Computed values

Compound  Space group  Case  Functional  Remark  Result
dolomite-type B2MgO6Sn  -  -  HSE06 with spin-orbit coupling where it matters, at 300 K  -  density-of-states mass of the electrons in HSE06 0.73 mₑ
D022 Al3Ti  -  (112)-oriented surface, sites: 2  the study of adsorption in the RPA (on RPBE's orbitals and structures)  -  energy of CO on one atom less that at its best other site, in the RPA -0.80 eV
Al8GeO14  Pmc2_1, orthorhombic  -  DFT-HSE06  -  calculated least direct gap 3.87 eV
AlGa35N36  P3m1, trigonal  -  r²SCANh  -  calculated band gap 3.2 eV
AuSbTi6  Pm-3, cubic  -  DFT-r2SCAN  -  formation energy -0.4 eV/atom
LaRh2Sb2  P4/nmm, tetragonal  neutral v_{Sb}  DFT-r2SCAN  -  change of the net moment by a vacancy 0.00 μB
O8P4  C2/c, monoclinic  (110)-oriented surface  r²SCAN+rVV10  -  surface energy 0.2 J/m2
MoSi2-type CuHf2  I4/mmm, tetragonal  (001)-oriented surface  DFT-r2SCAN  on (001), with the saddle 0.44 eV below the gas  barrier to splitting gaseous H2O in r2SCAN 0.00 eV